Computed values

PbThF₆ (Pmc2₁)
functional: r²SCAN+rVV10
hydrolysis reaction energy ΔE for HF generation: 1.07 eV per H₂O

Pb4Y3F17 (R-3)
functional: r²SCAN+rVV10
hydrolysis reaction energy ΔE for HF generation: 0.68 eV per H₂O

LaZrF₇ (P2₁)
functional: r²SCAN+rVV10
remark: the crystal is unstable
hydrolysis reaction energy ΔE for HF generation: 0.61 eV per H₂O